DFT results

* CCl2F3I [Cmce], -2.4% strain applied along the [001] axis: HSE06+D3(BJ) (remark: doubtful: the result may have an error that comes from the set-up or the analysis) electron effective mass 1.60 mₑ
* CaZrSO6 [P312]: DFT (r2SCAN) electron effective mass 0.60 mₑ
* BaO [Pm-3m], constrained to the SrO lattice: DFT (PBEsol) electron effective mass 0.37 mₑ [experimental value: unstrained BaO (phase not stated): electron mass 0.59 m_e (600 K, Hall mobility)]
* Lu3AlO6 [Cmc2_1], under biaxial strain of +1.2% in the (100) plane: DFT (r2SCAN) electron effective mass 0.38 mₑ